Calculated properties

Formula; Space group; Case; Theory; Remark; Defect formation energy [eV]
Ni2LiIO6; #146; neutral antisite nickel on the iodine sublattice (Ni_{I}), 40-atom cell, μ_i = μ_i(pure element); SCAN+rVV10; doubtful: it includes the strain energy of another functional's geometry; 0.78
ZnHg3S4; #215; neutral zinc vacancy defect (Vac_{Zn}), 32-atom cell, μ_i = μ_i(pure element); PET-OMat-S (machine-learned potential); -; 3.49
GaIn7Te3Se5; #156; neutral indium vacancy defect (Vac_{In}) (site 1 of 7), 48-atom cell, μ_i = μ_i(pure element); MACE-MPA-0+D3(BJ) (machine-learned potential); -; 2.42
Y8Sb3PTe4; #166; neutral tellurium vacancy defect (Vac_{Te}) (site 1 of 2), 32-atom cell, μ_i = μ_i(pure element); PBEsol; -; 3.72
Ga6InAsSb6; #1; neutral arsenic interstitial (As_{i}), 42-atom cell, μ_i = μ_i(pure element); SOGGA; doubtful: it includes the strain energy of another functional's geometry; 1.63
Al6Ti; #12; neutral titanium vacancy defect (Vac_{Ti}), in the titanium-rich limit, using a cell of 56 atoms; r2SCAN; -; 1.87
Mg2STe; #122; neutral magnesium vacancy defect (Vac_{Mg}), 32-atom cell, μ_i = μ_i(pure element); HSE06; -; 4.23
IrNbTaTi; #216; neutral tantalum vacancy defect (Vac_{Ta}), 32-atom cell, μ_i = μ_i(pure element); LDA; doubtful: it includes the strain energy of another functional's geometry; 3.65
PtSeTe; P21/m; neutral Se-on-Pt antisite, 24-atom cell, from the pure elements; PBEsol; -; 1.44
Mg2Cd3S3Te2; Cm; neutral H interstitial, 30-atom cell, from the pure elements; PBEsol; -; 0.84
PtIr5Hf2; #55; neutral interstitial hydrogen atom (H_{i}), 32-atom cell, μ_i = μ_i(pure element); vdW-DF-cx; doubtful: it includes the strain energy of another functional's geometry; 0.15
Hf3GeO8; #10; neutral oxygen vacancy defect (Vac_{O}) (site 4 of 4), 24-atom cell, μ_i = μ_i(pure element); LDA; doubtful: it includes the strain energy of another functional's geometry; 7.75
Ga2In4As3Sb3; #156; neutral antimony vacancy defect (Vac_{Sb}) (site 2 of 3), 36-atom cell, μ_i = μ_i(pure element); mBEEF; doubtful: it includes the strain energy of another functional's geometry; 2.01
IrCa2Sr; #63; neutral iridium vacancy defect (Vac_{Ir}), 24-atom cell, μ_i = μ_i(pure element); r²SCAN+SOC; doubtful: it includes the strain energy of another functional's geometry; 1.12
Ni2CuAl3; P21/m; neutral Cu vacancy, 24-atom cell, from the pure elements; TM; doubtful: it includes the strain energy of another functional's geometry; 0.55
Al8CoHf2; #123; neutral aluminum vacancy defect (Vac_{Al}) (site 1 of 3), 33-atom cell, μ_i = μ_i(pure element); HSE06; doubtful: it includes the strain energy of another functional's geometry; 1.26